Computed values

Crystal  Space group  Theory  Photon energy at which the direct absorption coefficient reaches 1 μm⁻¹ [eV]  Computed excess of the optical onset over the energy gap [eV]  Photon energy at which the direct absorption coefficient reaches 10 μm⁻¹ [eV]  α<sub>direct</sub> at λ = 589 nm [per μm]  Theoretical maximum power conversion efficiency of a 0.5 μm thick solar cell from direct absorption [%]
C<sub>18</sub>H<sub>18</sub>FNO  P-1  r2SCAN+rVV10 shifted to the HSE06 gap  4.15  0.05  4.22  0.00  0.0
Na<sub>7</sub>O<sub>2</sub>Br<sub>3</sub>  I4/mmm  r2SCAN shifted to the HSE06 gap  3.45  0.04  5.50  0.00  1.4
C<sub>9</sub>H<sub>12</sub>N<sub>8</sub>  P-1  r2SCAN+rVV10 shifted to the HSE06 gap  4.07  0.07  4.15  0.00  0.0
CoSeO4·5H2O  P-1  r2SCAN+U+rVV10 shifted to the HSE06 gap  5.43  0.96  6.39  0.00  0.0